DFT results

Formula; Space group; Theory; Result
AgCa₂; P-62m, no. 189; r2SCAN; "ε2^inter(3 eV) 2.3; ε2^inter(5 eV) 2.8"
Hf₂Rh₉Sn; P4/mmm, no. 123; r2SCAN; "CIE L* 80; a* value 10; CIELAB b* 2; CIELAB chroma C* 10"
Tl3Ga9O2S13; P-6; r2SCAN; "average net Bader charge per Tl atom 0.70 e; average net Bader charge per Ga atom 1.42 e; average net Bader charge per O atom -1.31 e; average net Bader charge per S atom -0.94 e"
Mn2CrTaO6; R3; r²SCAN+U shifted to the HSE06 gap; "long-wavelength refractive index 2.17; electronic contribution to the dielectric constant 4.71; real part of the complex refractive index at 589 nm 2.24; Δn(λ → ∞) 0.014; refractive-index anisotropy at 589 nm 0.012; Abbe value 24"